Computed values

compound & space group & system & method & remark & equilibrium activation energy for diffusion by the Zr vacancy mechanism, relative to its most stable site (Zr-rich limit) [eV] & equilibrium activation energy Q for diffusion via Zr vacancies in the C-rich limit, measured from its lowest-energy site [eV] \\
\hline
zirconium(IV) carbide (ZrC) & Fm$\bar{3}$m & silicon impurity atoms dissolved, Δμ$_i$ ≤ 0 and vacancy E$_f$ ≥ 0 as the only bounds on the rich limits, no limits from other compounds & r2SCAN & this method missed its lab check; this route is in doubt & 12.33 & 8.90 \\